Computed values

| Formula | Symmetry | Case | Functional | Remark | Result |
|---|---|---|---|---|---|
| Cl at an interstitial site in amorphous In-Ga oxide (In:Ga = 1:2 at. ratio) | - | averaged over sites | r2SCAN + transition-state theory | a learned potential made the glass; not checked against measurements; a lower hop is often missed; one hop doesn't show how mobile it is | decimal logarithm of the per-second rate for Cl hopping to another site over the lowest barrier, charge -1, at 100 °C -6.3; decimal logarithm of the per-second rate for Cl hopping to another site over the lowest barrier, charge -1, at 250 °C -0.8; decimal logarithm of the per-second rate for Cl hopping to another site over the lowest barrier, charge -1, at 400 °C 2.3 |
| 3C-carborundum | F-43m, No. 216 | substitutional Ag impurity at the Si site (AgSi), 3C polytype, charge -1, spin 1, about C3v symmetry, nucleus: Si with 4 C at 1.82 to 1.89 Å, 1.82 Å from the atom with the most spin, mean of 3 alike | hybrid DFT (HSE06) | the isotropic part lacks core polarization | ²⁹Si isotropic hf coupling (Axx + Ayy + Azz)/3 10.1 MHz; axial spin-dipolar term b of the ²⁹Si A-tensor (A∥ = a_iso + 2b) 0.18 MHz |
| anatase titania | - | substitutional Ni impurity at the Ti site (NiTi), total spin moment of 0 μB in the 0 charge state and 1 μB in the -1 charge state | HISS | the same atoms are lower as another defect; from an extrapolated curve; such barriers missed their lab check, and real ones can be far lower | classical electron capture barrier at charge 0 from the configuration coordinate diagram 0.96 eV |
| a shorted capacitor of polar (Pca21) ZrO2 (001) between SrO-ended SrVO3(001) electrodes | - | 8 cation planes thick, cubic perovskite SrVO3 strained to fit the film, abrupt single-domain model, polarization counted from cubic fluorite | LDA on r2SCAN+rVV10 geometries | the same calculation in r2SCAN+rVV10 missed its lab check; the electrode is strained by up to 6.3%; sensitive to spin; includes any change in the interface's bonding | ΔφBn on switching P from pointing toward the electrode to pointing away from it -0.58 eV |
| an O dangling bond (backed by one Si) near the interface of SiO2 on Si(111) | - | 4.2 Å into the amorphous SiO2 from interface 1 | hybrid DFT (HSE06) | one site in one model; the defect moves or rebonds away from this site; its rebonding leaves an atom further out short of a bond; this method missed its lab check | ΔQ = (Σ mi ΔR_i²)^½ between charge states +1 and 0 2.1 amu^½ Å |
| ferroelectric orthorhombic hafnium dioxide | - | substitutional C impurity at the O site complexed with a substitutional C impurity at the O site (CO–CO), charge state +2, 4-fold coordinated O site, C1 symmetry | PBEsol at r2SCAN's lattice | - | d(C–C) at the defect 1.267 angstrom |
| α-cristobalite SiO2(101) with a single-silanol density of 4.9 nm⁻² | - | band of the O-H stretch of weakly hydrogen-bonded OH bonded to Si (the lower in wavenumber of 2 such; one mode per cell) at the reacting site before the step O-SiMe3* + AlMe3 → O-AlMe2* + SiMe4 (earlier: SiMe3(NMe2) binds at O-H and loses NMe2 as HNMe2), slab model with a cell area of 1.6 nm² | DFT-PBEsol | not checked against measurements; rough, from few k-points | infrared intensity per cell, sum of the two in-plane polarizations 560 km/mol |
| a-InZnO (In:Zn = 1:1) | - | O atom (of a hydroxyl; neighbours Zn at 1.93 Å (which has 4 O), Zn at 1.94 Å (4 O); H at 0.980 Å; 0.98 Å from the defect) at interstitial H (charge -1; as a hydroxyl; nearest metals Zn at 2.5 Å, Zn at 2.6 Å, Zn at 2.7 Å, In at 2.9 Å and Zn at 3.2 Å) | HSE06 ΔSCF on r2SCAN geometries | a learned potential made the glass; it may ionize in a larger cell; metals trap two of the electrons, and in HSE06 such forms are almost never as stable as charge +1; without the cell's charged background, about 0.2 eV higher per unit of positive charge | O 1s core-level binding energy shift relative to the O average in the defect-free film 0.85 eV |
| m-zirconium oxide | - | substitutional Si impurity at the Zr site complexed with a substitutional Mg impurity at the Zr site (SiZr–MgZr), charge -1, spin 1/2, about C1 symmetry, nucleus: O with 1 Si at 1.60 Å, 1 Zr at 2.10 Å and 1 Mg at 2.18 Å, 2.7 Å from the atom with the most spin | r2SCAN on HSE06 geometries | this charge is never the stable one | CQ(¹⁷O) -2.82 MHz; Voronoi spin population of the atom 0.033 electrons |
| nickel interstitial in amorphous AlN | - | q = 0, average of the lowest-energy sites of the cells | PBEsol on r2SCAN geometries | not checked against measurements; a learned potential made the glass | dissolution energy relative to bulk Ni 0.76 eV; dissolution energy with respect to a free Ni atom -4.70 eV |
| amorphous Si36O75H6 cell representing SiO2 with one OH per six silicon atoms | - | reaction Si-O + H2S → Si-SH + H-O of one molecule with one Si-O bond, final state, r(Si–O) = 1.61 Å before reaction, one bond chosen for a low product energy, attacked SiO_4, leaving OSi_2, angle to the bond 141° | r2SCAN+rVV10 | the glass is a bond-switching model | distance of the departing oxygen atom from the attacked silicon atom 3.11 angstrom; Si(attacked)–S(molecule) distance 2.12 angstrom; distance of the transferred hydrogen atom from the molecule's sulfur atom 3.09 angstrom; leaving O–transferred H separation 0.98 angstrom |
| Ga3AlP4 | P-43m | Ni on Ga's site, an ordered alloy, in the growth that favours it most, with chemical potentials relative to the elements of -0.66 eV for Ni and -0.74 eV for Ga | r2SCAN with HSE06 band edges | an unsure finite-size correction; not checked against measurements | formation energy at the VBM for charge state -3 6.66 eV |
| CoSi2 thermal ALD recipe (substrate: Co/Si-terminated CoSi2(110), pulse order: Co(acac)2, Si2Cl6, H2) | - | doses: 10 Pa for 2 s then 100 Pa for 10 s then 100 Pa for 10 s, with 5 s purges, acac: acetylacetonate | a mean-field microkinetic model on RPBE//rev-vdW-DF2 (worse than guessing on published processes) | this model missed its lab check; the model has no sink for the precursor's carbon, so any that stays limits growth; some by-products' volatility is assumed; saturation is unsure, as dense layers rebuild the surface; no growth of CoSi2; that may be false, as this functional puts deposition too far uphill | net Co growth per cycle at 100 °C 0.00 atoms/nm²; net Si growth per cycle at 100 °C 0.00 atoms/nm²; net Co growth per cycle at 200 °C 0.00 atoms/nm²; net Si growth per cycle at 200 °C 0.00 atoms/nm²; net Co growth per cycle at 300 °C 0.00 atoms/nm²; net Si growth per cycle at 300 °C 0.00 atoms/nm² |
| reaction Ni(CH2CHCH2)(Cp)* → Ni(CH2CHCH)(Cp)* + H* on Al/Ni-terminated NiAl(110) precovered with 3.0 (Cp) per nm² | - | periodic surface cell of 1.64 square nanometres | r2SCAN+rVV10//rev-vdW-DF2 | the same calculation in rev-vdW-DF2 missed its lab check on clean surfaces' barriers; the barrier may be too high, as the path starts above the reactants' lowest state | transition-state energy relative to the adsorbed reactant 1.68 eV; saddle-point energy with respect to the gaseous reactant 1.07 eV |
| cubic Y2O3 | Ia-3 | Ca on Y's site next to interstitial H, charge -1, spin 1/2, on the Y site with 6 O at a mean 2.28 Å, about C1 symmetry, nucleus: Y with 6 O at 2.24 to 2.33 Å and 1 H at 2.32 Å, 2.32 Å from the atom with the most spin | PBEsol on HSE06 geometries | this charge is never the stable one; the isotropic part lacks core polarization | A_iso(⁸⁹Y) 6.79 MHz; anisotropic ⁸⁹Y hyperfine parameter b (A∥ = a + 2b) -0.34 MHz |
| indium(III) phosphide | - | P on the In site complexed with a substitutional Mg impurity at the In site (PIn–MgIn), charge 0, spin 1/2, about C1 symmetry, nucleus: P with 3 P at 2.23 to 2.27 Å, part of the defect, 2.64 Å from the atom with the most spin | r2SCAN on HSE06 geometries | - | Voronoi spin population of the atom 0.175 electrons |
| reaction of Mo(acac)2* with O* to form Mo(CH3C(O)CHC(CH2)O)(acac)* and OH* on the Mo(111) surface | - | acac: acetylacetonate | RPBE//rev-vdW-DF2 | this method puts whole depositions too far uphill | reaction energy with each species adsorbed separately 0.23 eV |
| a-GaZnO (Ga:Zn = 1:2) | - | O atom (neighbours Zn at 1.81 Å (which has 3 O), Ga at 1.86 Å (4 O), Zn at 1.99 Å (4 O); 2.44 Å from the defect) at an O vacancy (charge +2; the missing O was bonded to 1 Ga and 3 Zn; nearest metals Ga at 2.1 Å, Zn at 2.4 Å, Zn at 2.4 Å, Zn at 2.6 Å and Zn at 3.3 Å) | DFT (r2SCAN) | such values missed their lab check; a learned potential made the glass; includes a lasting rearrangement of the glass | ¹⁷O quadrupolar coupling constant C_Q 4.70 MHz; EFG asymmetry parameter η 0.48 |
| parallel GaSe-type AlS/PtS2 heterobilayer (AlS on top) in AbC/BccB stacking | - | stacking order: bottom → top, anions: uppercase, in-plane lattices: strained to match | r2SCAN+rVV10 | not checked against measurements | energy relative to AbC AbbA stacking -0.35 meV per unit cell; distance from the top atomic plane of the lower layer to the bottom atomic plane of the upper layer 3.175 angstrom; dipole potential step (upper vacuum relative to lower vacuum) 119.7 mV; wavenumber of the rigid-layer shear mode 17.9 1/cm; rigid-layer breathing mode frequency 35.0 1/cm; bottom-to-top interlayer electron transfer Δn -3.40 ×10¹² cm⁻² |
| Ge(111) capped by a monolayer of Br, one on each topmost Ge | - | etch step (*Ge)3GeBr + HF(g) → (*Ge)3GeF + HBr(g) (HF replacing Br), in-plane supercell area: 1.25 nm2 | r2SCAN+rVV10 | - | length of the newly formed Ge-F bond in the product 1.74 angstrom |
| titanium mononitride | Fm-3m, No. 225 | ordered alloy with vanadium at a site fraction x = 1/8 on the titanium sublattice, neutral Ti7VN8 cell of symmetry Fm-3m, in tension along [100], other stresses relaxed | DFT-PBEsol | not checked against measurements; may be of another magnetic state; earlier instabilities weren't tested; the pure host has one before its peak | ideal tensile strength (ITS, first local maximum in true stress) 35.4 GPa; ε_eng at peak tensile stress 15 % |
| amorphous In-Ga-Zn oxide (In:Ga:Zn = 3:2:1) | - | O atom (of a hydroxyl; neighbours Ga at 1.99 Å (which has 5 O), In at 2.25 Å (6 O), In at 2.28 Å (6 O); H at 1.008 Å; 1.01 Å from the defect) at interstitial H (charge +1; as a hydroxyl; nearest metals In at 2.6 Å, In at 2.6 Å, Ga at 2.6 Å, Ga at 2.7 Å and In at 3.0 Å) | LAK with a full core hole on r2SCAN geometries | such values missed their lab check; a learned potential made the glass | chemical shift of the O K absorption edge onset vs. the same atom with the defect absent 2.03 eV; change in oxygen K-edge X-ray absorption centroid energy from that of the same atom without the defect 0.98 eV |
| gaseous BeBr2 | - | name: beryllium dibromide | G0W0@ωB97X-D3(BJ)//ωB97X-D3(BJ) | not checked against measurements | negative of the energy of occupied level 2 relative to vacuum, counted from the highest, degenerate levels grouped 11.9 eV; negative of the energy of occupied level 3 relative to vacuum, counted from the highest, degenerate levels grouped 13.1 eV; negative of the energy of occupied level 4 relative to vacuum, counted from the highest, degenerate levels grouped 13.8 eV; negative of the energy of occupied level 5 relative to vacuum, counted from the highest, degenerate levels grouped 24.4 eV |
| Hf(NH2)F2* → Hf(NH)F2* + H* on Hf/N-terminated HfN(100) | - | - | RPBE//rev-vdW-DF2 | the barrier may be too low, as DFT didn't follow the whole path | transition-state energy relative to the adsorbed reactant 0.85 eV |